Calculated properties

K2Cd2OSe2 (C2/m), temperature: 300 K by r2SCAN+rVV10 → frequency below which heat is carried (50%) 31 cm-1, frequency below which heat is carried (90%) 106 cm-1